Formula & System & Theory & Remark & Result \\
\hline
CH3F adsorbed on bare Si(100), with buckled dimers (p(2×2)) & coverage 0.85 per nm², intact & ωB97M-V//r²SCAN+rVV10 & the same calculation in r2SCAN+rVV10 missed its lab check & ΔE_ads (negative means binding) -0.62 eV \\
cyclo[C(CHCH3)CHCHCHCH] adsorbed on Si-terminated CoSi2(111) precovered with 16.1 Si per nm² & 1.49 nm² cell & RPBE//rev-vdW-DF2 & the same calculation in rev-vdW-DF2 missed its lab check on clean surfaces & binding energy to the surface (negative if bound) -0.75 eV \\
Rh(111) with adsorbed cyclo-CH2CH2CH2CH2CH2CH2CH2CH2 & - & rev-vdW-DF2 & this method missed its lab check & binding energy to the surface (negative if bound) -0.86 eV; energy of formation from CH4(g) and H2(g) 4.60 eV \\
CF2 adsorbed on α-cristobalite SiO2(101) with 4.9 single silanols per nm² & coverage 0.61 per nm², intact & RPA@PBEsol//r²SCAN+rVV10 & not checked against measurements; at best metastable, as a reacted form is lower in r2SCAN+rVV10 & ΔE_ads (negative means binding) -0.25 eV \\
adsorbed SiF2 on the Si-terminated (011) facet of IrSi (axes chosen so that b < a < c) & - & r²SCAN+rVV10//rev-vdW-DF2 & the same calculation in rev-vdW-DF2 missed its lab check & binding energy to the surface (negative if bound) -3.43 eV; formation energy (gas-phase references: HF, SiH4, H2) -4.29 eV \\
O3 adsorbed on Ru(0001) already carrying 9.8 O adatoms per square nanometre & 1.02 nm² surface supercell & optB88-vdW//rev-vdW-DF2 & the same calculation in rev-vdW-DF2 missed its lab check on clean surfaces; an adsorbed state may be short-lived; it may split as it lands & binding energy to the surface (negative if bound) -2.68 eV \\
MeOH adsorbed on bare α-Al2O3(0001) & 0.73 intact molecules per nm² & RPA+rSE@PBEsol//r²SCAN+rVV10 & - & ΔE_ads (negative means binding) -1.59 eV \\
SiMe3(NMe2) adsorbed on aminated monoclinic HfO2(001), with 3.8 bridging NH2 and 3.8 bridging OH per nm² & 0.95 intact molecules per nm² & RPBE-D3//r²SCAN+rVV10 & not checked against measurements; the surface is metastable, as it has a lower form & ΔE_ads (negative means binding) -0.76 eV \\
H2_ads on cobalt (0001) & - & r²SCAN+rVV10//rev-vdW-DF2 & the same calculation in rev-vdW-DF2 missed its lab check & binding energy to the surface (negative if bound) -0.34 eV \\
SiCl2(ads) on Si-terminated TiSi2(111), C54 phase & - & r²SCAN+rVV10//rev-vdW-DF2 & the same calculation in rev-vdW-DF2 missed its lab check & binding energy to the surface (negative if bound) -2.21 eV; formation energy (gas-phase references: HCl, SiH4, H2) -2.13 eV \\
HCl adsorbed on Ir(111) precovered with 5.8 CO per nm² & 1.03 nm² cell & optB88-vdW//rev-vdW-DF2 & the same calculation in rev-vdW-DF2 missed its lab check on clean surfaces & binding energy to the surface (negative if bound) -0.32 eV \\
atomic bromine adsorbed on Si-terminated Mo5Si3(110) & - & r²SCAN+rVV10//rev-vdW-DF2 & the same calculation in rev-vdW-DF2 missed its lab check & binding energy to the surface (negative if bound) -3.56 eV; energy of formation from HBr(g) and H2(g) -1.87 eV \\
H2O adsorbed on bare β-Mo2N(001) & coverage 0.69 per nm², intact & rev-vdW-DF2 & the same calculation in r2SCAN+rVV10 missed its lab check; the surface is metastable, as it has a lower form & ΔE_ads (negative means binding) -0.78 eV \\
MeSH adsorbed on hydroxylated monoclinic ZrO2(-111), with 4.5 bridging OH per nm² & 0.75 intact molecules per nm² & ωB97M-V//r²SCAN+rVV10 & not checked against measurements; at best metastable, as a reacted form is lower in r2SCAN+rVV10 & ΔE_ads (negative means binding) -0.89 eV \\
RuCp2 adsorbed on bare RuAl(110) & 1.00 intact molecules per nm² & vdW-DF2 & the same calculation in r2SCAN+rVV10 missed its lab check; at best metastable, as a reacted form is lower in r2SCAN+rVV10 & ΔE_ads (negative means binding) -0.50 eV \\
pyridine adsorbed on bare InP(110) & 0.68 intact molecules per nm² & RPBE-D3//r²SCAN+rVV10 & the same calculation in r2SCAN+rVV10 missed its lab check & ΔE_ads (negative means binding) -1.01 eV \\
Al(acac)(CH3)2 fragment (acac = acetylacetonate) on the Al/Rh-terminated RhAl(110) surface & acac: acetylacetonate & optB88-vdW//rev-vdW-DF2 & the same calculation in rev-vdW-DF2 missed its lab check & binding energy to the surface (negative if bound) -1.54 eV; formation energy w.r.t. Al(s) + CH4(g) + H2O(g) + H2(g) 2.77 eV \\
NiCp2 adsorbed on Ni/Si-terminated NiSi(111) precovered with 1.9 (Cp) per nm² & 1.54 nm² surface supercell & r²SCAN+rVV10//rev-vdW-DF2 & the same calculation in rev-vdW-DF2 missed its lab check on clean surfaces & binding energy to the surface (negative if bound) -1.29 eV; weakening of adsorption relative to the clean surface (positive if weaker) 0.48 eV \\
H2O adsorbed on Co/Si-terminated CoSi(100) & - & rev-vdW-DF2 & this method missed its lab check & binding energy to the surface (negative if bound) -0.68 eV \\
AlEt3 adsorbed on a free monolayer of MoS2, with one top S in 16 missing & 0.72 intact molecules per nm² & r²SCAN+rVV10 & not checked against measurements; counts from the monomer, though the vapour can be largely dimers & ΔE_ads (negative means binding) -0.82 eV \\
SiMe3(NMe2) adsorbed on bare In0.5Ga0.5As(110) & 0.69 intact molecules per nm² & r²SCAN+rVV10 & this method missed its lab check; the alloy is an ordered stand-in & ΔE_ads (negative means binding) -1.15 eV \\
Al(N(CH3)2)3* on Al-terminated Al3Ta(110) & - & r²SCAN+rVV10//rev-vdW-DF2 & the same calculation in rev-vdW-DF2 missed its lab check & binding energy to the surface (negative if bound) -3.16 eV; formation energy w.r.t. Al(s) + CH4(g) + NH3(g) + H2(g) 2.56 eV \\
HfF4 on the (0001) face of β-Si3N4 with surface densities of 6.0 nm⁻² F and 6.0 nm⁻² NH & 0.67 intact molecules per nm² & r²SCAN+rVV10 & not checked against measurements & ΔE_ads (negative means binding) -0.77 eV \\
SiH2(NMe2)2 adsorbed on TiN(111), with a full layer of NH in the places of the next N & 1.08 intact molecules per nm² & r²SCAN+rVV10 & not checked against measurements; an idealized termination & ΔE_ads (negative means binding) -0.53 eV \\